Computed values

Task: estimate the r2SCAN + spin-orbit coupling result for LiYSe2 (space group R-3m).
Answer: ratio of a-axis electrical conductivity to relaxation time at 900 K without doping 8.2e-05 ×10¹⁸ per Ω m s and conductivity-to-relaxation-time ratio (undoped, c direction, 900 K) 8.4e-05 ×10¹⁸ per Ω m s